With DFT-LDA, we obtain for Y₂MnFe₃Al₄C₂ [Fmmm, no. 69] (remark: doubtful: it includes the strain energy of another functional's geometry) an alloy formation enthalpy from the P4/mmm parent compounds YMn₂Al₂C and YFe₂Al₂C of -0.915 meV/atom.